Calculated properties

Compound, Symmetry, Case, Functional, Remark, Result
TaNbMoMn, "P4mm, #99", -, hybrid DFT (HSE06), doubtful: it includes the strain energy of another functional's geometry, E_f 0.21 eV/atom
Pt7AlGe2, "I4/mmm, #139", -, optB88-vdW, -, density of states within about 0.4 eV of the Fermi energy 0.426 states/eV per atom
Ba6SbAsCl2Br4, "I4/mmm, #139", -, DFT-LDA, -, reciprocal of the direction-averaged inverse hole effective mass 0.254 mₑ; formation energy referenced to the P4/mmm phases of Ba3AsClBr2 and Ba3SbClBr2 -3.253 meV atom⁻¹
α-Cu3V2O8, P-1, "Si substituting for V, 1 in 4", hybrid DFT (HSE06), -, computed electronic gap between occupied and empty levels 1.821 eV; net spin magnetization integrated over the cell 5 Bohr magnetons; max. atomic spin moment ms 0.769 Bohr magnetons
ScV2, "I4/mmm, #139", -, SevenNet-l3i5 (machine-learned potential), -, volume per atom 16.5 Å^3/atom
Y2Cu3Al2, "C2/m, #12", -, hybrid DFT (HSE06), -, volume per atom 18.6 Å^3/atom
RhZn2Ga, "P63/mmc, #194", "(0001) facet, t_film = 4.0 Å", DFT (r2SCAN), -, average nearest-neighbor distance ⟨dNN⟩ 2.449 angstrom; film thickness (nucleus to nucleus) 2.482 angstrom; minimum nearest-neighbour distance 2.415 angstrom
NiPbF6, R-3, "Bi substituting for Pb, 1 in 4", DFT (r2SCAN), -, computed widest gap in the density of states around EF 1.083 eV; computed electronic gap between occupied and empty levels 0.000 eV